Simulation summary

Calculations on Al₂GaLa₂Ge (P-6m2, hexagonal) (+0.5% isotropic strain within the (0001) plane) with PBEsol yield a lowest q = 0 optical phonon frequency ν_opt (minus sign if imaginary) of 47.50 cm-1. With SevenNet-0 (machine-learned potential), we obtain for Ru₂TiHf (Fm-3m, cubic) (+1.2% isotropic strain within the (001) plane) a lowest q = 0 optical phonon frequency ν_opt (minus sign if imaginary) of 82.75 cm-1. Calculations on AgAuCa₂ (P4/mmm, tetragonal) with MACE-MPA-0 (machine-learned potential) yield a lowest q = 0 optical phonon frequency ν_opt (minus sign if imaginary) of 31.28 cm-1. With PBEsol, we obtain for LiTlHfF6 (P312) a lowest q = 0 optical phonon frequency ν_opt (minus sign if imaginary) of 45.17 cm-1.